Simulation summary

formula  case  functional  remark  result
I* on Si-terminated Mo<sub>3</sub>Si(110) with Cl preadsorbed at a coverage of 8.9 nm⁻²  1.35 nm² cell  optB88-vdW//rev-vdW-DF2  the same calculation in rev-vdW-DF2 missed its lab check on clean surfaces; the layer rearranges into a higher form than its reference, and a lower one may exist  binding energy to the surface (negative if bound) -1.05 eV; E<sub>ads</sub> − E<sub>ads</sub>(clean surface), positive if weaker 1.50 eV
SiH3 adsorbed on Si(111), with one H on each top Si atom  coverage 0.87 per nm², intact  rev-vdW-DF2//r2SCAN+rVV10  not checked against measurements; at best metastable, as a reacted form is lower in r2SCAN+rVV10  ΔE<sub>ads</sub> (negative means binding) -0.23 eV
HCHO(ads) on Ru(0001) at a preadsorbed p-cymene coverage of 0.6 nm⁻²  1.59 nm² cell, cymene: p-cymene  r2SCAN+rVV10//rev-vdW-DF2  the same calculation in rev-vdW-DF2 missed its lab check on clean surfaces  binding energy to the surface (negative if bound) -1.67 eV
O<sub>2</sub>/GaN(10-10)-(NH<sub>2</sub>,H) with one NH<sub>2</sub> on every top Ga and one H on every top N  coverage 1.01 per nm², intact  ωB97M-V//r2SCAN+rVV10  not checked against measurements  ΔE<sub>ads</sub> (negative means binding) -0.13 eV